First-principles data

monoclinic AlB2N3 (C2/m, no. 12), at a pressure of 1.5 GPa
functional: r2SCAN+rVV10
largest N–ligand distance in the first coordination shell: 1.513 Å
volume change: -3.597 %

monoclinic ordered CrGaSe0.5S2.5 (Cm, no. 8), spin polarization neglected
functional: r2SCAN+rVV10
theoretical band-gap energy: 0.00 eV

trigonal ScBN2 (P3m1, no. 156)
functional: PBEsol
atomic volume: 10.0 Å³ per atom

GeS2 (I-42d)
functional: PBEsol+D3(BJ)
remark: doubtful: it relaxed to a cell whose proportions differ from the given one's by over 8%
theoretical smallest direct gap: 2.462 eV